First-principles data

| Formula | Symmetry | Method | Remark | net magnetization [μB per atom] |
|---|---|---|---|---|
| Ce3In intermetallic | Pm-3m | PBE | - | 0.84 |
| tin selenide SnSe | P3m1 | r2SCAN+rVV10 | - | 0.00 |
| strontium manganese oxide Sr4Mn3O9 | P-6 | r2SCAN+U | - | 0.00 |
| vanadium fluoride VF4 | I41md | r2SCAN+U+rVV10 | - | 0.20 |
| rubidium copper chloride RbCu2Cl3 | Cmcm | HSE06 | - | 0.00 |
| potassium lithium copper telluride K2LiCuTe2 | P-4m2 | r2SCAN+rVV10 | - | 0.00 |
| Bi(OH)F2 | P21/m | r2SCAN+rVV10 | - | 0.00 |
| Ta2MoOs intermetallic | Fm-3m | r2SCAN | - | 0.00 |
| Yb2LuO2(BO3) | P2/m | r2SCAN | - | 0.01 |
| LuHO | F-43m | r2SCAN | - | 0.00 |
| ordered Cs0.5Na0.5GeCl3 | Fm-3m | r2SCAN+rVV10 | - | 0.00 |
| Cs2PtH2 | P63/mmc | HSEsol | - | 0.00 |
| CaGeN2 | Pna21 | r2SCAN | - | 0.00 |
| BaCaCu3O5 | Cmmm | r2SCAN | - | 0.00 |
| Mn2GeO4 | Fddd | r2SCAN+U | - | 0.00 |
| thallium copper bromide TlCu4Br5 | I-4 | r2SCAN+rVV10 | - | 0.00 |
| Na2CdSn intermetallic | P63/mmc | r2SCAN+rVV10 | - | 0.00 |
| CuBe3 intermetallic | P3m1 | PBE | - | 0.00 |
| manganese iron arsenide MnFe3As2 | P4mm | r2SCAN | - | 0.00 |
| gadolinium thallium nitride Gd2TlN | P63/mmc | r2SCAN | - | 0.00 |
| Pd2PtCu intermetallic | P4/nmm | r2SCAN | the magnetic order is undecided | 0.13 |
| Te2O3F2 | P-1 | r2SCAN+rVV10 | - | 0.00 |
| K3Cu3MnF12 | P-1 | r2SCAN | - | 0.00 |
| K2Na2OCl2 | I4/mmm | r2SCAN | - | 0.00 |